{"compound": "ordered Mg0.25Cd0.25Zn0.5Se", "space_group": "No. 121", "method": "r²SCAN", "V/N [Å³/atom]": 25.0}